DFT results

| compound | symmetry | system | theory | remark | result |
|---|---|---|---|---|---|
| potassium aluminum phosphide K3AlP2 | Ibam | - | r2SCAN | - | longest K bond length in the first coordination shell 3.842 Å |
| cobalt metaphosphate | P-31m | - | EV93 | not the ground state | maximum atom-resolved spin moment 2.691 μB |
| lead titanium oxide PbTi2O5 | Pmmn | - | PBEsol | - | ρ 5.792 g/cm^3; ⟨dNN⟩ 1.904 Å; lattice parameter a 3.708 Å; lattice parameter b 11.56 Å; unit-cell parameter c 5.120 Å; avg. NN distance at the Pb site (8 neighbors) 2.623 Å |
| HfSnS4 | P3m1 | +4.5% uniaxial strain along [1-100], other dimensions held | SCAN0 | - | theoretical VBM–CBM gap 2.8 eV |